Simulation summary

[DFT (PBEsol)] ZrAuGe2 [P4/mmm]: volume = 17.4 Å³ per atom